niggliite (PtSn), (10-10)-oriented surface by r²SCAN => surface energy 1.03 J m-2